Calculated properties

Compound, System, Theory, Remark, Result
amorphous In-Ga-Zn oxide (In:Ga:Zn = 1:1:2), "In atom (neighbours O at 2.09, 2.11, 2.17, 2.20 and 2.23 Å; nearest metal In at 3.06 Å; 4.45 Å from the defect) at an O vacancy (charge +1; the missing O was bonded to 2 In and 2 Zn; nearest metals Zn at 2.0 Å, In at 2.1 Å, In at 2.3 Å, Zn at 2.5 Å and In at 3.2 Å)", HSE06 on r2SCAN geometries, a learned potential made the glass; this form is never the stable one in HSE06, s contribution to the local spin moment in the PAW sphere 0.005 electrons; on-site p spin magnetisation within the PAW radius 0.002 electrons; d spin density integrated over the atom's PAW sphere 0.000 electrons
amorphous InGaZnO4, "O atom (neighbours Zn at 2.02 Å (which has 4 O), In at 2.10 Å (5 O), In at 2.14 Å (4 O), In at 2.21 Å (5 O); 2.66 Å from the defect) at an O vacancy (charge +1; the missing O was bonded to 3 In; nearest metals In at 1.9 Å, In at 2.0 Å, In at 2.2 Å, Zn at 3.1 Å and In at 3.2 Å)", HSE06 on r2SCAN geometries, a learned potential made the glass; it may ionize in a larger cell; this form is never the stable one in HSE06, s contribution to the local spin moment in the PAW sphere 0.010 electrons; on-site p spin magnetisation within the PAW radius 0.071 electrons
amorphous In-Ga oxide (In:Ga = 1:5), "Ga atom (neighbours O at 1.81, 1.84 and 1.87 Å; nearest metal Ga at 2.80 Å; 1.69 Å from the defect) with the most spin in its sphere at an O vacancy (charge +1; the missing O was bonded to 3 Ga; nearest metals Ga at 1.7 Å, Ga at 1.9 Å, Ga at 2.3 Å, In at 3.5 Å and Ga at 3.7 Å)", r2SCAN meta-GGA, a learned potential made the glass; this form is never the stable one in HSE06, s contribution to the local spin moment in the PAW sphere 0.064 electrons; on-site p spin magnetisation within the PAW radius 0.097 electrons; d spin density integrated over the atom's PAW sphere 0.016 electrons
amorphous gallium zinc oxide with an atomic Ga:Zn ratio of 1:1, "Ga atom (neighbours O at 1.81, 1.82 and 1.90 Å; nearest metal Zn at 2.72 Å; 1.73 Å from the defect) with the most spin in its sphere at an O vacancy holding one H (charge 0; as H on metal; the missing O was bonded to 2 Ga and 2 Zn; nearest metals Ga at 1.6 Å, Ga at 1.7 Å, Zn at 2.1 Å, Zn at 2.4 Å and Zn at 2.9 Å)", HSE06 on r2SCAN geometries, a learned potential made the glass; this form is never the stable one in HSE06, s contribution to the local spin moment in the PAW sphere 0.043 electrons; on-site p spin magnetisation within the PAW radius 0.055 electrons; d spin density integrated over the atom's PAW sphere 0.013 electrons